Calculated properties

ordered SnTe0.5Se0.5 [No. 123] was studied in hybrid DFT (HSE06) (remark: doubtful: it includes the strain energy of another functional's geometry), where its energy of mixing from SnTe and SnSe in the Fm-3m structure equals 21.91 meV/atom.